DFT results

[DFT-r2SCAN] La2Y2Sn2O(101) [I4/mmm, tetragonal], terminated by half a layer of YO over La: tensile surface stress τ averaged over in-plane directions = 1.0 N/m
[DFT-r2SCAN] Nd3Cu4Ge4(011) [Immm, orthorhombic], terminated by Nd over Cu and Ge: tensile surface stress τ averaged over in-plane directions = 1.1 N/m
[DFT-r2SCAN] TiPo [P63/mmc], (0001) surface, ending in half a plane of Po over Ti: tensile surface stress τ averaged over in-plane directions = -0.2 N/m
[DFT-r2SCAN] MnCo3Ga2 [Cmmm], (110) surface, ending in half a plane of Mn over Co: tensile surface stress τ averaged over in-plane directions = 1.2 N/m
[DFT-r2SCAN] La2Sc2O5 [Imma], (110) surface, ending in half a plane of ScO over LaO: tensile surface stress τ averaged over in-plane directions = 0.7 N/m
[DFT-r2SCAN] WRu3(10-11) [P63/mmc, hexagonal], terminated by 2 Ru over WRu: tensile surface stress τ averaged over in-plane directions = 3.7 N/m
[DFT-r2SCAN] TiCrAs2(0001) [P-3m1, trigonal], terminated by half a layer of Cr over As: tensile surface stress τ averaged over in-plane directions = -0.2 N/m
[DFT-r2SCAN] Cs2Li3GaO4 [Ibam], (001) surface, ending in half a plane of Cs over 2 O: tensile surface stress τ averaged over in-plane directions = 0.8 N/m